Simulation summary

| Compound | Space group | System | Method | Remark | ²⁷Al Fermi contact coupling A_iso [MHz] | Axial part b of the aluminum-27 hyperfine interaction (A∥ = A_iso + 2b) [MHz] |
|---|---|---|---|---|---|---|
| wurtzite AlN | P6_3mc | O–C defect pair (O_N–C_N), charge +1, spin 1/2, about C1 symmetry, nucleus: Al with 3 N at 1.87 to 1.91 Å and 1 C at 1.95 Å, 1.95 Å from the atom with the most spin | DD-PBE0 on HSE06 geometries | the isotropic part lacks core polarization | -0.21 | 7.32 |